{"compound": "amorphous HfO2 with 6.7 F per nm²", "system": "reaction MoCl5 → MoCl4* + Cl* at a full inhibitor layer of butanethiol (bound by BuSH + F* → C4H9S* + HF; 4.2 per nm²), less one molecule per cell,, 1.19 nm² cell", "method": "HSE06-D3(BJ)//r2SCAN+rVV10", "remark": "not checked against measurements; in the adsorbed product the ligand only bridges to the surface; one patch of a glass that a learned potential made; the slab has a lower form", "adsorbed-product state energy with respect to the isolated reactants [eV]": -0.52}
{"compound": "clean (0001) facet of Ru", "system": "reaction C4H7O2* + H2O → nPrCOOH + OH* at a full inhibitor layer of butanoic acid (bound by nPrCOOH → C4H7O2* + ½ H2; 6.3 per nm²), 1.57 nm² cell", "method": "optB88-vdW//r2SCAN+rVV10", "remark": "r2SCAN+rVV10 missed its lab check on layers' densities and losses", "adsorbed-product state energy with respect to the isolated reactants [eV]": 0.29, "energy of the separated products relative to the separated reactants [eV]": 1.53, "energy cost of desorbing the volatile by-product [eV]": 1.24}